Computed values

## otherwise H-covered Si(001)-2×1 with rebonded SB steps, reaction Si2H6(g) → Si2H5* + H* (dissociative adsorption) at two neighbouring rebonded atoms at a step's foot (bare Ge and bare Ge), 4.73 nm² cell
r2SCAN+rVV10 results
d(Si–Ge) at the TS (bond formed): 3.00 Å
d(H–Ge) at the TS (bond formed): 1.88 Å
R(Si-H) in the transition-state geometry, bond broken: 1.63 Å
lower bound on the TS imaginary frequency: 76 1/cm